Calculated properties

non-crystalline InGaZnO$_4$, O atom (bonded to 2 In and 2 Zn; 3.63 Å from the defect) at an O vacancy (charge 0; the missing O was bonded to 3 In and 1 Zn; nearest metals Zn at 1.6 Å, In at 1.6 Å, In at 2.3 Å, In at 2.5 Å and Ga at 3.6 Å); LAK on r2SCAN geometries (remark: such values missed their lab check; a learned potential made the glass; the sign means little, as η is near 1); electric quadrupole coupling constant C_Q of the O-17 nucleus: 2.54 MHz
amorphous In-Ga oxide (In:Ga = 1:2), O atom (bonded to 1 In and 2 Ga at 1.84 to 2.07 Å), defect-free, quenched sample 1; r2SCAN with semicore states (remark: such values missed their lab check; a learned potential made the glass); electric quadrupole coupling constant C_Q of the O-17 nucleus: 5.57 MHz
a-In–Ga–Zn–O with cation ratio In:Ga:Zn = 2:1:2, O atom (bonded to 3 In and 1 Zn; 3.06 Å from the defect) at an O vacancy holding one H (charge -1; as H on metal; the missing O was bonded to 3 In; nearest metals In at 2.1 Å, In at 2.1 Å, In at 2.2 Å, Ga at 3.3 Å and In at 3.3 Å); DFT-r2SCAN (remark: such values missed their lab check; a learned potential made the glass; metals trap two of the electrons, and in HSE06 such forms are almost never as stable as charge +1); electric quadrupole coupling constant C_Q of the O-17 nucleus: 1.79 MHz; asymmetry parameter of the nuclear quadrupole interaction: 0.36
a-In–Ga–Zn–O with cation ratio In:Ga:Zn = 10:1:1, O atom (bonded to 3 In; 3.30 Å from the defect) at an O vacancy holding two H (charge 0; as two H on metals; the missing O was bonded to 3 In and 1 Zn; nearest metals In at 2.1 Å, In at 2.2 Å, Zn at 2.3 Å, In at 3.1 Å and In at 3.2 Å); DFT-r2SCAN (remark: such values missed their lab check; a learned potential made the glass); electric quadrupole coupling constant C_Q of the O-17 nucleus: -2.89 MHz; asymmetry parameter of the nuclear quadrupole interaction: 0.32
a-In–Ga–Zn–O with cation ratio In:Ga:Zn = 1:3:2, O atom (of a hydroxyl; neighbours Zn at 2.13 Å (which has 4 O), In at 2.24 Å (5 O), In at 2.31 Å (5 O); H at 0.974 Å; 0.97 Å from the defect) at interstitial H (charge -1; as a hydroxyl; nearest metals Zn at 2.6 Å, In at 2.6 Å, In at 2.7 Å, Ga at 3.0 Å and Ga at 3.1 Å); LAK on r2SCAN geometries (remark: such values missed their lab check; a learned potential made the glass; metals trap two of the electrons, and in HSE06 such forms are almost never as stable as charge +1); electric quadrupole coupling constant C_Q of the O-17 nucleus: -6.00 MHz; asymmetry parameter of the nuclear quadrupole interaction: 0.14
a-In–Ga–Zn–O with cation ratio In:Ga:Zn = 3:1:2, O atom (bonded to 2 In and 2 Zn; 3.43 Å from the defect) at interstitial H (charge -1; as a hydroxyl; nearest metals Ga at 2.4 Å, In at 2.6 Å, In at 2.7 Å, Zn at 3.3 Å and In at 3.6 Å); DFT-r2SCAN (remark: such values missed their lab check; a learned potential made the glass; it may ionize in a larger cell; metals trap two of the electrons, and in HSE06 such forms are almost never as stable as charge +1); electric quadrupole coupling constant C_Q of the O-17 nucleus: 2.00 MHz; asymmetry parameter of the nuclear quadrupole interaction: 0.61
amorphous oxide of In and Zn in the atomic ratio 5:1, O atom (bonded to 2 In and 2 Zn; 3.60 Å from the defect) at an O vacancy (charge +2; the missing O was bonded to 4 In; nearest metals In at 2.1 Å, In at 2.2 Å, In at 2.4 Å, In at 2.8 Å and In at 3.6 Å); LAK on r2SCAN geometries (remark: such values missed their lab check; a learned potential made the glass); electric quadrupole coupling constant C_Q of the O-17 nucleus: -3.69 MHz
a-In–Ga–Zn–O with cation ratio In:Ga:Zn = 1:1:2, O atom (bonded to 1 Ga and 2 Zn; 2.01 Å from the defect) at interstitial H (charge -1; as a hydroxyl; nearest metals Zn at 2.4 Å, Zn at 2.4 Å, Zn at 2.5 Å, Ga at 2.8 Å and In at 3.0 Å); HSE06 on r2SCAN geometries (remark: such values missed their lab check; a learned potential made the glass; it may ionize in a larger cell; metals trap two of the electrons, and in HSE06 such forms are almost never as stable as charge +1); electric quadrupole coupling constant C_Q of the O-17 nucleus: 4.39 MHz
a-In–Ga–Zn–O with cation ratio In:Ga:Zn = 2:2:1, O atom (bonded to 3 Ga at 1.87 to 1.90 Å), pristine structure from quench run 2; HSE06 on r2SCAN geometries (remark: such values missed their lab check; a learned potential made the glass); electric quadrupole coupling constant C_Q of the O-17 nucleus: 6.02 MHz
a-In–Ga–Zn–O with cation ratio In:Ga:Zn = 2:3:1, O atom (bonded to 3 Ga; 2.79 Å from the defect) at an O vacancy (charge +2; the missing O was bonded to 1 In and 2 Ga; nearest metals In at 2.2 Å, Ga at 2.2 Å, Ga at 2.3 Å, In at 3.4 Å and Zn at 3.4 Å); LAK on r2SCAN geometries (remark: such values missed their lab check; a learned potential made the glass); electric quadrupole coupling constant C_Q of the O-17 nucleus: 4.69 MHz
amorphous In-Ga-Zn oxide (In:Ga:Zn = 4:1:1), O atom (bonded to 2 In and 1 Ga; 3.25 Å from the defect) at an O vacancy (charge +2; the missing O was bonded to 4 In; nearest metals In at 2.2 Å, In at 2.2 Å, In at 2.7 Å, In at 3.4 Å and In at 3.7 Å); DFT-r2SCAN (remark: such values missed their lab check; a learned potential made the glass; includes a lasting rearrangement of the glass); electric quadrupole coupling constant C_Q of the O-17 nucleus: 4.67 MHz; asymmetry parameter of the nuclear quadrupole interaction: 0.20
a-In–Ga–Zn–O with cation ratio In:Ga:Zn = 5:1:3, O atom (bonded to 2 In and 2 Zn; 3.01 Å from the defect) at interstitial H (charge +1; as a hydroxyl; nearest metals Zn at 2.2 Å, Ga at 2.4 Å, In at 2.5 Å, In at 2.8 Å and In at 2.9 Å); LAK on r2SCAN geometries (remark: such values missed their lab check; a learned potential made the glass); electric quadrupole coupling constant C_Q of the O-17 nucleus: 2.15 MHz